gaseous CoCp(CO)2 | PBE0-D3(BJ) | permanent dipole moment: 2.56 D | HOMO level: -6.10 eV | calculated frontier orbital energy gap: 5.17 eV | ZPVE: 269.0 kJ mol⁻¹ | S° at 298 K: 399 J/(mol K)
gaseous RhHI2 | PBE0-D3(BJ) (remark: a ground state's spin is unsure) | μ: 2.08 D | energy of the highest occupied molecular orbital: -6.95 eV | calculated E_LUMO − E_HOMO: 2.89 eV | E_ZPE: 22.9 kJ mol⁻¹ | standard molar entropy S°_m(298 K): 345 J/(mol K) | harmonic frequency of the strongest IR band: 2306 cm^-1
gaseous GeH2(OMe2) | PBE0-D3(BJ) | μ: 3.90 D | energy of the highest occupied molecular orbital: -5.87 eV | calculated E_LUMO − E_HOMO: 5.11 eV | E_ZPE: 250.5 kJ mol⁻¹ | standard molar entropy S°_m(298 K): 351 J/(mol K) | harmonic frequency of the strongest IR band: 1878 cm^-1
isolated C⁰–Mo⁰ atom pair, lowest electronic state found, positive if the Mo end is positive | scalar-relativistic r2SCAN | dipole moment at a separation of 0.125 Å: 2.43 D | dipole moment at a separation of 0.15 Å: 2.38 D | dipole moment at a separation of 0.2 Å: 2.35 D | dipole moment at a separation of 0.25 Å: 0.77 D | dipole moment at a separation of 0.3 Å: -0.23 D | dipole moment at a separation of 0.35 Å: 0.19 D